Computed values

TiSi [Pnma], Rh migration by the vacancy mechanism, on Si's site, paired with a vacancy of Si, axes b < c < a by RPBE on r2SCAN geometries (remark: not checked against measurements; an upper bound; activation energies built on it missed their lab check) -> migration energy along [010] 2.10 eV, Em (3D), upper bound 2.76 eV, peak energy of the highest impurity–vacancy exchange step, measured from the most strongly bound impurity–vacancy pair 1.61 eV
diffusion of the interstitial O along the (103)[010] symmetric tilt grain boundary in C11b MoSi2 by r2SCAN meta-GGA (remark: not checked against measurements) -> migration energy along [010] 0.65 eV, migration energy along [-301] 1.94 eV, lowest-direction migration energy relative to bulk -0.21 eV, migration barrier in the easiest direction minus the bulk's, plus the segregation energy -1.47 eV
MoC [P-6m2], Au migration by the vacancy mechanism, on Mo's site, paired with a vacancy of Mo by r2SCAN meta-GGA (remark: not checked against measurements; activation energies built on it missed their lab check) -> Em in the (001) plane 3.63 eV, Em (3D), upper bound 4.07 eV, peak energy of the highest impurity–vacancy exchange step, measured from the most strongly bound impurity–vacancy pair 2.97 eV
VN [P-6m2], iron diffusion via vacancies, on N's site, paired with a vacancy of N by RPBE on r2SCAN geometries (remark: not checked against measurements; an upper bound; activation energies built on it missed their lab check) -> Em in the (001) plane 3.18 eV, Em (3D), upper bound 3.98 eV, peak energy of the highest impurity–vacancy exchange step, measured from the most strongly bound impurity–vacancy pair 2.75 eV
in-plane migration of the substitutional Cu plus Al-site vacancy pair along the Σ3 (111)[1-10] symmetric tilt boundary of RhAl with the CsCl structure by r2SCAN meta-GGA (remark: not checked against measurements) -> migration energy along [1-10] 2.20 eV, migration energy along [11-2] 2.20 eV, lowest-direction migration energy relative to bulk -0.28 eV, migration barrier in the easiest direction minus the bulk's, plus the segregation energy -0.96 eV
BN [F-43m], migration of the Sc_B–Va_B pair, path: the lowest for long-range travel, charge -3 by DFT (PBEsol) (remark: not checked against measurements) -> diffusion energy barrier 4.18 eV, activation volume for migration (positive when the barrier increases with pressure) 0.2 Å3, biaxial strain sensitivity of the activation energy for migration, (001) plane, tension positive, signed minimum over orientations -137 meV/%, strain derivative of the migration barrier for biaxial strain in the (001) plane (tensile positive), maximum over orientations 227 meV/%, lowest (signed) strain coefficient of the migration energy among orientations, under uniaxial tension along [110] -206 meV/%, upper limit over orientations of the slope of hopping barrier versus tensile strain, uniaxial loading along [110] 220 meV/%
TiSi2 [Cmcm], cadmium diffusion via vacancies, on Si's site, paired with a vacancy of Si, axes a < c < b by r2SCAN meta-GGA (remark: not checked against measurements; activation energies built on it missed their lab check) -> migration energy along [100] 0.73 eV, upper bound on the migration barrier within the (010) plane 0.77 eV, Em (3D), upper bound 2.16 eV, peak energy of the highest impurity–vacancy exchange step, measured from the most strongly bound impurity–vacancy pair 0.34 eV
cubic Y2O3 [Ia-3], Ti migration by the interstitial mechanism, path: the lowest for long-range travel, charge +4 by DFT (PBEsol) (remark: depends on the cell's size; not checked against measurements) -> diffusion energy barrier 1.86 eV, activation volume for migration (positive when the barrier increases with pressure) -0.6 Å3, biaxial strain sensitivity of the activation energy for migration, (001) plane, tension positive, signed minimum over orientations -176 meV/%, strain derivative of the migration barrier for biaxial strain in the (001) plane (tensile positive), maximum over orientations 126 meV/%, lowest (signed) strain coefficient of the migration energy among orientations, under uniaxial tension along [110] -159 meV/%, upper limit over orientations of the slope of hopping barrier versus tensile strain, uniaxial loading along [110] 140 meV/%
diffusion of the pair of substitutional W and a vacancy on Ni sites along the (110) twin boundary in MnP-type NiSi by RPBE (remark: not checked against measurements) -> migration energy along [001] 2.08 eV, migration energy along [1-10] 2.08 eV, lowest-direction migration energy relative to bulk 0.11 eV, migration barrier in the easiest direction minus the bulk's, plus the segregation energy -0.76 eV
TiAl3 [I4/mmm], beryllium diffusion via vacancies, on Al's site, paired with a vacancy of Al by optB86b-vdW on r2SCAN geometries (remark: not checked against measurements; activation energies built on it missed their lab check) -> Em in the (001) plane 1.12 eV, Em (3D), upper bound 1.34 eV, peak energy of the highest impurity–vacancy exchange step, measured from the most strongly bound impurity–vacancy pair 1.16 eV
diffusion of the interstitial O along the Σ7 (321)[-111] symmetric tilt grain boundary in CsCl-type RuAl by DFT (PBEsol) (remark: not checked against measurements) -> migration energy along [-111] 0.91 eV, migration energy along [1-45] 1.56 eV, lowest-direction migration energy relative to bulk -0.47 eV, migration barrier in the easiest direction minus the bulk's, plus the segregation energy -1.50 eV
WSi2 [I4/mmm], gallium diffusion via vacancies, on Si's site, paired with a vacancy of Si by r2SCAN meta-GGA (remark: not checked against measurements; activation energies built on it missed their lab check) -> Em in the (001) plane 0.70 eV, Em (3D), upper bound 1.44 eV, peak energy of the highest impurity–vacancy exchange step, measured from the most strongly bound impurity–vacancy pair 0.44 eV
V2AlC [P63/mmc], Ir migration by the vacancy mechanism, on Al's site, paired with a vacancy of Al by PBEsol on r2SCAN geometries (remark: not checked against measurements; activation energies built on it missed their lab check) -> Em in the (001) plane 1.19 eV, peak energy of the highest impurity–vacancy exchange step, measured from the most strongly bound impurity–vacancy pair 1.19 eV
MoN [Pnma], Zr migration by the vacancy mechanism, on Mo's site, paired with a vacancy of Mo, axes b < c < a by optB86b-vdW on r2SCAN geometries (remark: not checked against measurements; the perfect host can distort, which makes this less sure; a structure wasn't relaxed in its final electronic state; activation energies built on it missed their lab check) -> migration energy along [010] 3.34 eV, upper bound on the migration barrier within the (100) plane 3.41 eV, Em (3D), upper bound 3.41 eV, peak energy of the highest impurity–vacancy exchange step, measured from the most strongly bound impurity–vacancy pair 2.58 eV